Simulation summary

With r2SCAN+rVV10, we obtain for InSiHSe$_{4}$ [P2$_{1}$] a net moment of 0.00 μB/atom. Calculations on Cs$_{2}$Cu$_{3}$Se$_{3}$ [Cm] with r2SCAN+rVV10 yield a net moment of 0.00 μB/atom. Calculations on Ga5SbP4 [Imm2] with hybrid DFT (HSE06) yield a net moment of 0.00 μB/atom. Calculations on Sc$_{2}$TiPt$_{3}$ [Cmmm] with DFT (r2SCAN) yield a net moment of 0.00 μB/atom. With DFT (PBEsol), we obtain for LiIrO$_{3}$ [R3c] a net moment of 0.00 μB/atom. Calculations on ThC$_{3}$ [R$\bar{3}$m] with DFT (r2SCAN) yield a net moment of 0.00 μB/atom. With DFT (PBEsol), we obtain for LiCaCd [Imm2] a net moment of 0.00 μB/atom. Calculations on KSb$_{3}$O$_{5}$ [P2$_{1}$/c] with DFT (r2SCAN) yield a net moment of 0.00 μB/atom. With DFT (r2SCAN), we obtain for K2Li2GeSe4 [C222] a net moment of 0.00 μB/atom. With r2SCAN+rVV10, we obtain for spinel MgSc$_{2}$Te$_{4}$ a net moment of 0.00 μB/atom. With r2SCAN+rVV10, we obtain for BaCaGe [P4/nmm] a net moment of 0.00 μB/atom. Calculations on CoO2H [R-3m] with DFT (PBEsol) yield a net moment of 0.00 μB/atom. With r2SCAN+rVV10, we obtain for GaAsCl [P$\bar{3}$m1] a net moment of 0.00 μB/atom. Calculations on ZrTi3As2 [P4/mmm] with DFT (r2SCAN) yield a net moment of 0.00 μB/atom. With DFT (r2SCAN), we obtain for RaGa2O4 [I-4] a net moment of 0.00 μB/atom. Calculations on Pd$_{3}$PbBiS$_{2}$ [R$\bar{3}$m] with DFT (r2SCAN) yield a net moment of 0.00 μB/atom. With DFT (PBEsol), we obtain for RuPdAs$_{4}$ [Fdd2] a net moment of 0.00 μB/atom. Calculations on CuZnP [P63mc] with DFT (r2SCAN) yield a net moment of 0.00 μB/atom. With DFT (r2SCAN), we obtain for IrBeSi [F-43m] a net moment of 0.00 μB/atom. Calculations on niobium monohydride [Cmme] with DFT (r2SCAN) yield a net moment of 0.00 μB/atom. With r2SCAN+rVV10, we obtain for Rb$_{3}$BaSbTe [P$\bar{6}$m2] a net moment of 0.00 μB/atom. Calculations on layered perovskite K$_{2}$SrTa$_{2}$O$_{7}$ with hybrid DFT (HSE06) yield a net moment of 0.00 μB/atom. With DFT (r2SCAN), we obtain for Li$_{5}$Mg$_{3}$Pd$_{5}$Ge$_{5}$ [R3m] a net moment of 0.00 μB/atom. With optB86b-vdW, we obtain for RbHgSb [P6$_{3}$/mmc] a net moment of 0.00 μB/atom.